{"formula": "free-standing (110) slab of tetragonal (P42/nmc) ZrO₂ with 6 cation layers", "case": "Miller indices referred to a 3.6 × 3.6 × 5.2 Å cell, 1 HCl adsorbed per 26 Å² surface cell on each side", "xc": "HSE06 on r2SCAN+rVV10 geometries", "remark": "not checked against measurements; it may have no barrier to the lower form; only metastable", "surface energy (mean of both faces, relative to the crystal and free HCl at 0 K) [J/m2]": 0.8, "energy relative to the bulk monoclinic (P21/c) phase and free HCl at 0 K [meV per cation]": 317.6}
{"formula": "unsupported 8-cation-layer slab model of the (110) surface of cubic fluorite CeO₂ (Fm-3m)", "case": "each surface carrying 2 added NH₃ per 42 Å²", "xc": "LDA on r2SCAN+rVV10 geometries", "remark": "not checked against measurements", "surface energy (mean of both faces, relative to the crystal and free NH3 at 0 K) [J/m2]": 0.6, "energy relative to the bulk cubic (fluorite, Fm-3m) phase and free NH3 at 0 K [meV per cation]": 198.6, "energy change from the bare film (per NH3 taken up, negative if favorable) [eV]": -0.949}
{"formula": "isolated (110)-oriented ZnO slab with 10 cation planes, cut from the F-43m zinc blende structure", "case": "2×2 slab supercell, top and bottom each binding 6 H₂O per 58 Å² cell, (hkl) in the 4.5 × 4.5 × 4.5 Å setting", "xc": "r2SCAN+rVV10", "remark": "this method missed its lab check", "surface energy (mean of both faces, relative to the crystal and free H2O at 0 K) [J/m2]": -0.7, "energy change from the bare film (per H2O taken up, negative if favorable) [eV]": -1.242}
{"formula": "unsupported (010) nanosheet comprising 5 cationic layers of m-Hf₀.₅Zr₀.₅O₂ (P21/c)", "case": "interleaved Hf and Zr atomic planes, adsorbate-free", "xc": "one-shot HSE06 on r2SCAN+rVV10 orbitals and geometries", "remark": "not checked against measurements", "surface energy (mean of both faces) [J/m2]": 1.4, "energy relative to the bulk monoclinic (P21/c) phase [meV per cation]": 453.8}
{"formula": "a free-standing (110) film of 6 cation layers cut from tetragonal (P42/nmc) HfO2", "case": "indexed on a 3.6 × 3.6 × 5.2 Å cell, with 2 NH3 taken up on each face per 26 Å² cell", "xc": "one-shot HSE06 on r2SCAN+rVV10 orbitals and geometries", "remark": "not checked against measurements; it may have no barrier to the lower form; only metastable", "surface energy (mean of both faces, relative to the crystal and free NH3 at 0 K) [J/m2]": 1.1, "energy relative to the bulk monoclinic (P21/c) phase and free NH3 at 0 K [meV per cation]": 445.0}
{"formula": "Rh (650)", "sg": "#225", "case": "off-cut from (110), not reconstructed", "xc": "RPBE on rescaled PBEsol geometries", "remark": "not checked against measurements", "surface energy [J/m2]": 2.2}
{"formula": "unsupported (100) slab of rutile SnO₂ (space group P42/mnm) containing 6 cation layers", "case": "2×1 supercell (30 Å²), on top and bottom faces alike 1 sets each of 3 O replaced by 2 N", "xc": "PBEsol on r2SCAN+rVV10 geometries", "remark": "not checked against measurements", "surface energy (mean of both faces, relative to the crystal and free NH3 and H2O at 0 K) [J/m2]": 3.1, "energy relative to the bulk rutile (P42/mnm) phase and free NH3 and H2O at 0 K [meV per cation]": 995.7, "energy change from the bare film (per 3 O replaced by 2 N, taking up NH3 and giving off H2O, negative if favorable) [eV]": 3.570, "magnitude of the difference between its faces' vacuum levels [eV]": 0.00}
{"formula": "Ni (132)", "sg": "#225", "case": "off-cut from (111), not reconstructed", "experiment": "Ni (Fm-3m): mean surface energy = 2.28 J/m² (solid-vapor surface)", "xc": "r2SCAN+rVV10 on rescaled PBEsol geometries", "remark": "not checked against measurements", "surface energy [J/m2]": 2.9}
{"formula": "Ir (210)", "sg": "#225", "case": "off-cut from (110), not reconstructed", "xc": "PBEsol", "remark": "not checked against measurements", "surface energy [J/m2]": 3.5}
{"formula": "a free-standing (110) film of 4 cation layers cut from rutile (P42/mnm) TiO2", "case": "2×1 cell, with 1 × (O replaced by 2 Cl) on each face per 38 Å² cell", "xc": "HSE06 on r2SCAN+rVV10 geometries", "remark": "not checked against measurements", "surface energy (mean of both faces, relative to the crystal and free HCl and H2O at 0 K) [J/m2]": 0.3, "energy change from the bare film (per O replaced by 2 Cl, taking up HCl and giving off H2O, negative if favorable) [eV]": -0.534, "magnitude of the difference between its faces' vacuum levels [eV]": 0.00, "change in ionisation energy from the bare film (from the bulk band edge, mean of both faces) [eV]": 0.65}